Q: What does transition-state theory on r2SCAN+rVV10 give for the reaction Ru(tmm)(CO)3 → Ru(tmm)(CO)2* + CO* (Ru(tmm)(CO)3 = tricarbonyl(trimethylenemethane)ruthenium) at a full inhibitor layer of butanal (bound by butanal → C4H7O* + ½ H2; 3.8 per nm²), less one molecule per cell, on clean Ru(0001) (1.57 nm² cell, gas at 10 Pa) (remark: not checked against measurements; from a constrained structure, not a true saddle; the inhibitors move aside, over an unknown barrier; the top may be a constrained point on the way into the layer; with estimated vibrations)?
A: The log10 of the frequency factor for reaction of the adsorbed molecule in s⁻¹ at 250 °C is 12.8 and the lg(k/s⁻¹) for the reaction starting from the adsorbed state, 250 °C is 7.8.

Q: What does transition-state theory on r2SCAN+rVV10 give for the reaction MoO2Br2 → MoO2Br2(HO)* (in which the surface's Si-O bond parts, with what it took from the surface in brackets) on β-Si3N4(0001) with 6.0 × 10¹⁴ cm⁻² OH and 6.0 × 10¹⁴ cm⁻² NH (1.50 nm² cell, gas at 10 Pa) (remark: this method missed its lab check on sticking probabilities; the slab has a lower form; with estimated vibrations)?
A: The log10 of the frequency factor for reaction of the adsorbed molecule in s⁻¹ at 250 °C is 13.6 and the lg(k/s⁻¹) for the reaction starting from the adsorbed state, 250 °C is -1.2.

Task: estimate the transition-state theory on r2SCAN+rVV10 result for the reaction O-H* + RuO4 → O-RuO3(OH)* at a full inhibitor layer of acetic acid (bound by AcOH + OH* → C2H3O2* + H2O; 3.4 per nm²), less one molecule per cell, on amorphous SiO2 with 4.1 OH per nm² (1.45 nm² cell, gas at 10 Pa) (remark: not checked against measurements; one patch of a glass that a learned potential made; the slab has a lower form; with estimated vibrations).
Answer: log10 of the frequency factor for reaction of the adsorbed molecule in s⁻¹ at 250 °C 11.2 and lg(k/s⁻¹) for the reaction starting from the adsorbed state, 250 °C -0.3

Task: estimate the transition-state theory on r2SCAN+rVV10 result for the reaction [C5H4N]* + HfI4 → I* + [C5H4N]HfI3* at a full inhibitor layer of pyridine (bound by pyridine → C5H4N* + ½ H2; 4.7 per nm²) on bare W(110) (1.48 nm² cell, gas at 10 Pa) (remark: not checked against measurements; from a constrained structure, not a true saddle; with estimated vibrations).
Answer: log10 of the frequency factor for reaction of the adsorbed molecule in s⁻¹ at 250 °C 12.1 and lg(k/s⁻¹) for the reaction starting from the adsorbed state, 250 °C -1.8

Task: estimate the transition-state theory on r2SCAN+rVV10 result for the reaction O-H* + AlMe2(OiPr) → O-AlMe2* + iPrOH (AlMe2(OiPr) = isopropoxodimethylaluminium) at a full inhibitor layer of acetylacetone (enol) (bound by Hacac + OH* → C5H7O2* + H2O; 3.6 per nm²) on a-Al2O3 with a surface OH coverage of 7.2 per nm² (1.11 nm² cell, gas at 10 Pa) (remark: not checked against measurements; one patch of a glass that a learned potential made; the slab has a lower form; with estimated vibrations).
Answer: log10 of the frequency factor for reaction of the adsorbed molecule in s⁻¹ at 250 °C 14.8 and lg(k/s⁻¹) for the reaction starting from the adsorbed state, 250 °C -7.2